Simulation summary

formula, symmetry, case, method, result
Hf3ZrO8, No. 4, -, GGA-PBEsol, mean bond length at the Hf site for 7-fold coordination 2.131 Å; mean bond length at the Zr site for 7-fold coordination 2.148 Å
Ga3AlN3P, No. 8, "Zn replacing Ga (site 3 of 3), 8.33% Zn doping", r²SCAN, a-axis lattice constant 12.44 Å; lattice parameter b 3.250 Å; c-axis length 5.819 Å; mean dopant–neighbour distance over the 4 closest atoms 2.114 Å; relative change in volume per atom -0.811 %
B1 hafnium nitride(0 0 1) surface, -, film 9.0 angstroms in thickness, r²SCAN, electronic density of states near the Fermi level (within about 0.2 eV) 0.445 states/eV per atom
Tl2AlInSe4, No. 121, -, LDA (VWN), calculated Eg 0.4 eV